optB88-vdW//rev-vdW-DF2 gives the reaction HfNBr2* + H* → HfNBr* + HBr* on Hf/N-terminated HfN(100) (remark: the same calculation in rev-vdW-DF2 missed its lab check; freeing the products takes more than this barrier; a much lower path may exist; the path's real top is probably higher; only an estimate, as no saddle converged; a reactant or product has no intact minimum) a barrier height from the separately adsorbed reactants of 3.23 eV.